Within DFT-PBE, a (110) film of BCV2 (thickness ≈ 8 Å, indexed as {100} in the underlying cubic cell, Nb substituted for the outermost V) is found to have a work function of 4.07 eV.

monoclinic CoRuSi4 (110) (space group C2/m, No. 12) (10.7 Å thick layer) was studied in DFT-PBE, where its work function equals 4.83 eV.